Formula & Symmetry & Case & Theory & Remark & Result \\
\hline
(2×1)-reconstructed Si0.5Ge0.5(100) surface with each dimer atom terminated by one chlorine atom & - & etch step (*Si)SiCl3 + HCl(g) → *SiH + SiCl4(g) (HCl breaking the last Si-Si back bond; once the site has reacted with 2 HCl), at the Si initially coordinated to three Cl (2.04, 2.04, 2.04 Å) and one Si (2.38 Å), cleavage of its 2.38 Å bond, 1.22 nm² surface cell & r2SCAN+rVV10 & includes the strain of a crowded layer; its k-points omit Γ, so the gap may be too wide; one random arrangement of the alloy & highest occupied level of the slab relative to the vacuum level before reaction -6.26 eV; E_LUMO (slab, before reaction, vs. vacuum) -4.59 eV \\
Ru_5 on α-cristobalite SiO2(101) with 4.9 Cl/nm² & - & putative global minimum, unreacted with the surface & rev-vdW-DF2 & the same calculation in r2SCAN+rVV10 missed its lab check; may include a change of the surface itself; rests on an intact structure that is metastable against reacting with the surface; the heaped form may be barely stable, or a saddle & −E_form per atom of the adsorbed cluster, relative to isolated adatoms (positive = stable) 2.76 eV; reaction energy for cluster(N) → cluster(N−1) + isolated adatom, all adsorbed 4.37 eV \\
Sr- and Nb-codoped o-ZrO2 (Pca2₁), Sr at 6.25% and Nb at 12.5% of the cation sublattice & - & unstressed, disorder represented by a single Zr26Nb4Sr2O64 quasirandom cell & r2SCAN+rVV10 & not checked against measurements & lattice parameter a 5.284 Å; b-axis length 5.071 Å; lattice parameter c 5.122 Å \\
hydroxylated monoclinic ZrO2(-111), with 4.5 bridging OH per nm² & - & surface O atom (bonded to Zr, and to Ta of the adsorbate; 0.1 Å below the adsorbate-free surface's top heavy atom) beside intact adsorbed TaCl5, coverage 0.75 per nm² & PBEsol ΔSCF on r2SCAN+rVV10 geometries & its lab check passed, but had no case like this; a bond of the surface opens & O 1s core-level binding energy (CLBE, from the surface's pre-adsorption vacuum level, aligned to one measured peak) 535.12 eV; ΔEB(O 1s) relative to the substrate line 0.29 eV \\
NiCl2(ad) → NiCl(ad) + Cl(ad) on Al/Ni-terminated NiAl(110) precovered with CH3 at 7.5 × 10¹⁴ cm⁻² & - & periodic surface cell of 0.94 square nanometres & harmonic transition-state theory on optB88-vdW//rev-vdW-DF2 & the same calculation in rev-vdW-DF2 missed its lab check on clean surfaces' barriers; the layer rearranges into a higher form than its reference, and a lower one may exist; the layer has a lower arrangement that the search missed; the saddle has no imaginary mode on a rigid slab; the barrier may be too low, as DFT didn't follow the whole path & log10(kf/s⁻¹) at 200 °C 6.3; log10(kf/s⁻¹) at 300 °C 7.4; log10(kf/s⁻¹) at 400 °C 8.2 \\
Ge(110), with one H on each top Ge atom & - & etch step (*Ge)(*GeH)2Ge• + CH2F2(g) → (*Ge)(*GeH)2GeF + CH2F(g) (the dangling bond taking F from CH2F2), 1.36 nm² cell & r2SCAN+rVV10 & - & product Ge-F bond length (new bond) 1.78 Å \\
polar Pca2₁ phase of HfO2 with 6.25 cat.% Y and compensating vacancies on 1.56% of O sites & - & (111) film, 0% biaxial strain, Hf30Y2O63 SQS cell, homogeneous polarization switching with polar and spacer layers interchanged & DFT (PBEsol) & the same calculation in r2SCAN+rVV10 missed its lab check; real films switch at far lower fields & homogeneous-switching coercive field from the path's steepest slope, forward 13.7 MV/cm; intrinsic Ec from the steepest slope of the path (backward) 11.1 MV/cm \\
monolayer puckered SnSe (free-standing) containing F_Se & - & - & rev-vdW-DF2 & a carrier spreads over the cell; its spin or shape changed in this method; not checked against measurements & ΔHf(q = 0) vs F2 gas and solid Se -1.67 eV \\
non-crystalline Ga-Zn oxide of metal composition Ga:Zn = 5:1 & - & Ga atom (neighbours O at 1.84, 1.86, 1.86 and 1.86 Å; nearest metal Ga at 2.75 Å; 4.21 Å from the defect) at an O vacancy with one H 2.3 Å away (charge 0; as H on metal; the missing O was bonded to 3 Ga; the metals nearest to the vacant site are Ga at 1.6 Å, Ga at 1.7 Å, Ga at 1.9 Å, Zn at 3.2 Å and Ga at 3.3 Å) & r2SCAN meta-GGA & a learned potential made the glass; this form is never the stable one in HSE06 & s-orbital spin population in the atom's PAW sphere 0.004 electrons; np↑ − np↓ within the atomic PAW sphere 0.003 electrons; spin-up minus spin-down d occupation in the atom's PAW sphere 0.000 electrons \\
gas-phase protolysis Ni(CH2CHCH2)Cp + CH3CH2OH → Ni(CH3CH2O)Cp + CH3CHCH2 & - & - & r2SCAN-D4//ωB97X-D3(BJ) & the same calculation in ωB97M-V missed its lab check on transition metals' reaction enthalpies & ΔH of reaction at 298 K 41.6 kJ/mol \\
subsurface interstitial O under the Ru(10-10) surface & - & the most weakly bound atom of an adsorbed layer of 14.4 O atoms/nm² (10 per cell), with the others left on the surface, most stable site up to 2.15 Å deep & rev-vdW-DF2 & - & height h of O above the top atoms of the bare surface -0.50 Å; shortest O–Ru distance 1.93 Å; distance from the O atom to its nearest O neighbor 2.35 Å; distance d_O–O to the nearest neighbouring O of the overlayer 2.35 Å; Bader charge on O -0.95 e \\
an O vacancy with added N near the interface of amorphous SiO2 on amorphous InGaZnO4 & - & 1.3 Å into the amorphous InGaZnO4 from interface 1 & HISS & one site in one model; shallow levels aren't counted; the passivant doesn't stay bonded at the defect; includes a wider rearrangement of the stack; a more oxidized form may be more stable & lowest-formation-energy charge state with the Fermi level at the valence band edge of amorphous InGaZnO4 5 e \\
one Si atom on free-standing graphene with a single C vacancy whose 3 rim atoms are replaced by N & - & - & rev-vdW-DF2 on r2SCAN+rVV10 geometries & r2SCAN+rVV10 missed the one such barrier measured; partly strain, at r2SCAN+rVV10's lattice constant & ETS for permeation (relative to the free atom) -3.22 eV; transition-state energy for passing through, relative to an adatom on the pristine sheet -2.54 eV \\
zinc-blende ZnSe & F-43m & phosphorus replacing selenium (PSe), charge -1, Td symmetry, local vibrational mode: the only one, 3-fold degenerate & r2SCAN meta-GGA & - & harmonic vibrational frequency 372 1/cm; ω_harm (64-site cell, 1 k-point) 377 1/cm \\
unpassivated silicon (100) in the p(2×2) tilted-dimer structure & - & C atom (in C8H21N2Si; bonded to 3 C and N; C-C 1.52 to 1.53 Å, C-N 1.53 Å) of reacted SiH2(NHtBu)2 (split into C8H21N2Si (on Si) and H (on Si)), surface coverage 0.42 nm⁻² & HSE06 ΔSCF on r2SCAN+rVV10 geometries & its lab check passed, but had no case like this; other products may be lower & C 1s core-level binding energy (CLBE, from the surface's pre-adsorption vacuum level, aligned to one measured peak) 291.66 eV \\
elementary step MoOCl4(ads) + SiI3(ads) → MoOCl3(ads) + SiClI3(ads) on Mo/Si-terminated tetragonal MoSi2(110) & - & - & harmonic transition-state theory on optB88-vdW//rev-vdW-DF2 & the same calculation in rev-vdW-DF2 missed its lab check on barriers; close to its periodic image, so may depend on the cell's size & common logarithm of the rate constant of the forward reaction in s⁻¹ per site, at 200 °C and unit coverages 1.9; common logarithm of the rate constant of the forward reaction in s⁻¹ per site, at 300 °C and unit coverages 3.6; common logarithm of the rate constant of the forward reaction in s⁻¹ per site, at 400 °C and unit coverages 4.8; base-10 logarithm of the per-site reverse rate constant in s⁻¹ at 300 °C and unit coverages 1.5 \\
bare InP(110) surface & - & reaction Zn(CH3)2(g) → ZnCH3* + CH3* (dissociative adsorption; ZnCH3 goes to the P atom and CH3 to the In atom) at two top atoms that face each other across a trough (bare In and bare P), 1.47 nm² simulation cell & transition-state theory on ωB97M-V//r2SCAN+rVV10 & r2SCAN+rVV10 missed its lab check on barriers & log k (base 10, s⁻¹) referenced to the adsorbed state, T = 400 °C 10.8; log k (base 10, s⁻¹) referenced to the adsorbed state, T = 550 °C 11.3; log k (base 10, s⁻¹) referenced to the adsorbed state, T = 700 °C 11.6 \\
zinc-blende cadmium telluride & - & vacancy-phosphorus pair (VCd–PTe), charge -2, C3v symmetry, local vibrational mode: the highest of 2, 2-fold degenerate & HSE06 at r2SCAN's lattice & - & ω_harm (64-site cell, 1 k-point) 302 1/cm \\
zircon-type hafnium silicate & - & vanadium replacing hafnium, charge 0, spin 1/2, about D2d symmetry, nucleus: O with 1 Si at 1.63 Å and 2 Hf at 2.12 to 2.26 Å, 4.33 Å from the atom with the most spin, mean of 8 alike & DD-PBE0 on HSE06 geometries & - & Fermi contact hyperfine coupling a_iso of ¹⁷O -0.20 MHz; uniaxial hyperfine constant b of the oxygen-17 nucleus (A∥ = a + 2b) -0.19 MHz; integrated spin magnetization in the atom's Voronoi volume 0.000 electrons \\
periclase (magnesium oxide) & - & vacancy-sodium pair (VO–NaMg), q = 0, S = 1/2, near-C4v symmetry & r2SCAN on HSE06 geometries & - & total net spin on magnesium atoms 0.66 electrons; total net spin on sodium atoms 0.10 electrons; total net spin on oxygen atoms 0.24 electrons \\
wurtzite gallium nitride & - & vacancy-indium pair (VGa–InGa), charge -2, spin 1/2, about Cs symmetry, nucleus: Ga with 4 N at 1.93 to 1.96 Å, 3.02 Å from the atom with the most spin & PBEsol on HSE06 geometries & - & e²qQ/h for ⁶⁹Ga -5.11 MHz; integrated spin magnetization in the atom's Voronoi volume -0.001 electrons \\
an Al dangling bond (backed by three N) near the interface of Si3N4 on the polar faces of Al0.25Ga0.75N & - & 0.7 Å into the Al0.25Ga0.75N from interface 1, the metal face, (0001), of Al0.25Ga0.75N against Si3N4, total charge 0, reaction: Al-H → bare Al + H on a nearby anion & r2SCAN + harmonic transition-state theory & one path at one site in one model; only H's modes are counted; no tunnelling; not checked against measurements & hydrogen-to-deuterium isotope effect on the forward reaction rate at 125 °C 1.9; hydrogen-to-deuterium isotope effect on the forward reaction rate at 400 °C 1.6 \\
alpha-alumina & - & niobium replacing aluminum (NbAl), total spin moment of 1 μB in the +1 charge state and 2 μB in the 0 charge state & HISS & this method missed its lab check & (+/0) defect level above the top of the valence band 5.25 eV; (+/0) defect level below the bottom of the conduction band 4.19 eV \\
In-Ga-Zn oxide (amorphous, 4:1:1 metal atomic ratio) & - & O atom (neighbours Zn at 1.91 Å (which has 4 O), In at 2.07 Å (5 O), In at 2.15 Å (4 O); 3.46 Å from the defect) at an O vacancy (charge 0; the missing O was bonded to 3 In and 1 Zn; nearest metals In at 1.9 Å, In at 2.2 Å, Zn at 2.5 Å, In at 2.6 Å and Ga at 3.2 Å) & HSE06 ΔSCF on r2SCAN geometries & not checked against measurements; a learned potential made the glass & O 1s XPS binding energy shift vs. the mean over O atoms in the defect-free film -0.78 eV \\
gas-phase ion-pair formation e⁻ + Sn(dmae)2 → Sn(dmae)⁺ + dmae⁻ + e⁻ & - & dmae: 2-dimethylaminoethoxo & r2SCAN-D4//ωB97X-D3(BJ) & not checked against measurements & 0 K thermochemical threshold energy 7.64 eV \\
dissociation of adsorbed CH3CH2OH into adsorbed CH3CHOH and H on CH2CHCH2-precovered Ir(111) (2.9 CH2CHCH2 per nm²) & - & periodic surface cell of 1.03 square nanometres & r2SCAN+rVV10//rev-vdW-DF2 & the same calculation in rev-vdW-DF2 missed its lab check on clean surfaces' barriers & intrinsic activation energy of the surface step, from the adsorbed reactant 0.84 eV; Ea,rev (from separately adsorbed products) 1.30 eV \\
Cl diffusion along the Σ13 (510)[001] symmetric tilt grain boundary in fcc Cu & - & - & RPBE & the same calculation in r2SCAN missed its lab check & substitutional Cl energy relative to the most stable Cl site there 0.28 eV; ΔE(Cl_Cu–V_Cu) vs. the lowest-energy Cl configuration there 0.00 eV; interstitial or interstitialcy Cl defect energy, with the most stable Cl state there as zero 0.45 eV \\
H elimination from adsorbed cyclo[C(CH2)CHCHCHCH] to cyclo[C(CH2)CCHCHCH]* and H* on the D0₂₃-ZrAl3(110) surface terminated by Al & - & - & harmonic transition-state theory on RPBE//rev-vdW-DF2 & - & log10(kf/s⁻¹) at 200 °C -1.0; log10(kf/s⁻¹) at 300 °C 1.3; log10(kf/s⁻¹) at 400 °C 3.0; base-10 logarithm of the per-site reverse rate constant in s⁻¹ at 300 °C and unit coverages 6.0; log₁₀ of the surface reaction probability per collision from the gas phase at 300 °C -7.4 \\
single H atom on freestanding graphene with a pore formed by removing one C₆ ring and replacing the 6 edge atoms with O & - & position: landing site & rev-vdW-DF2 on r2SCAN+rVV10 geometries & - & net spin moment 1 Bohr magnetons \\
cubic aluminum nitride & F-43m & C_Al at the ISF on the (111) plane, charge q = +1, vs. the same site in the bulk on the polar fault's lower-energy side & r2SCAN (VASP) & not checked against measurements; uncertain by about 0.02 eV from the potential step across the fault & site energy at 0.3 Å from the fault center toward the cation face (hexagonal stacking) 0.153 eV; E_site (hexagonal stacking, 2.2 Å from the fault midplane toward the anion face) 0.388 eV; relative energy of the site with local cubic stacking 2.8 Å from the fault midplane on the cation-face side 0.010 eV; segregation energy E_seg (negative if favorable) in locally cubic stacking, 4.7 Å from the fault center on the anion-face side 0.501 eV; segregation energy E_seg (negative if favorable) in locally cubic stacking, 12.3 Å from the fault center on the anion-face side 0.512 eV \\
Cu diffusion along the Al(111)/N-terminated TiN(111) coincidence interface & - & 13:12 lattice match, 16.1° rotation, strains of -1.7% and -1.7% in TiN & r2SCAN meta-GGA & this method missed its lab check; an idealized interface; the clean interface may be only metastable & Cu–V pair migration energy along [-101] (Al sites) 0.78 eV; Cu–V pair migration energy along [1-21] (Al sites) 0.78 eV; migration activation energy Em of interstitial(cy) Cu parallel to [-101] 1.02 eV; migration activation energy Em of interstitial(cy) Cu parallel to [1-21] 1.02 eV \\
β-ZrF4(-111) & - & reaction ZrH* + 3 F* → Zr vacancy + ZrHF3(g) at a top Zr atom (originally bonded to 6 F), 1.80 nm² cell & r2SCAN+rVV10 & not checked against measurements & E_des(etch product) 2.61 eV \\